Computed values

Within r2SCAN, F trapped at a vacancy of Nb in NbB2 (P6/mmm) (F next to 1 B, host B displaced off the lattice sites) (remark: the real crystal is probably full of vacancies, unlike this ideal one) is found to have a shortest F-B interatomic distance of 1.37 Å, a d(F–V_Nb) with the vacancy at the nearest ideal Nb site of 0.04 Å and a separation between the fluorine atom and the closest vacant boron lattice site of 2.4 Å.